Calculated properties

Calculations on LaNiAl4Ge2 in R-3m with r2SCAN meta-GGA yield a 5d-projected local density of states at the Fermi level per eV per lanthanum atom of 0.16, a 4f-projected local density of states at the Fermi level per eV per lanthanum atom of 0.050, a 3d-projected local density of states at the Fermi level per eV per nickel atom of 0.14, a 3p-projected local density of states at the Fermi level per eV per aluminum atom of 0.13, a 4s-projected local density of states at the Fermi level per eV per germanium atom of 0.005 and a 4p-projected local density of states at the Fermi level per eV per germanium atom of 0.17.
With r2SCAN meta-GGA, we obtain for FeAu5 in C2/m an electronic density of states at the Fermi level N(EF) of 0.41 per eV per atom.
With r2SCAN meta-GGA, we obtain for Ca6ZnIn in I4/mmm an electronic density of states at the Fermi level N(EF) of 0.65 per eV per atom.
With HSE06 hybrid DFT, we obtain for CsYMnBr6 in P312 a calculated bandgap of 4.82 eV.
Calculations on MoFe14Ga in Cmmm with r2SCAN meta-GGA yield an electronic density of states at the Fermi level N(EF) of 0.52 per eV per atom.
Calculations on NaLi2Mg2SbO6 in C2/m with r2SCAN meta-GGA yield a me*[010] of 0.45 m_e, an electron effective mass at 4° from the a axis of 0.46 m_e and an electron effective mass at 4° from the normal to the ab plane of 0.55 m_e.
Calculations on ScHf2Rh3 in P4/mmm with r2SCAN meta-GGA yield an electronic density of states N(EF) with SO coupling of 0.80 per eV per atom and an E_coh with spin-orbit coupling of 6.26 eV/atom.
With r2SCAN meta-GGA, we obtain for NbMoGaC in P-3m1 an imaginary part of the dielectric constant due to interband transitions at 0.5 eV of 38, an imaginary part of the dielectric constant due to interband transitions at 0.75 eV of 36, an imaginary part of the dielectric constant due to interband transitions at 1 eV of 25, an imaginary part of the dielectric constant due to interband transitions at 1.25 eV of 32, an imaginary part of the dielectric constant due to interband transitions at 1.5 eV of 21 and an imaginary part of the dielectric constant due to interband transitions at 2 eV of 15.